Computed values

At the r2SCAN+SOC level, Ir6Zn3ZrAl2 (space group Immm) (-0.75% biaxial strain in the (100) plane) shows a density of states within about 0.4 eV of the Fermi level of 0.230 states/eV per atom.
According to r2SCAN+D3(BJ), hexagonal YPdIn (space group P-62m) has a density of states within about 0.4 eV of the Fermi level of 0.567 states/eV per atom.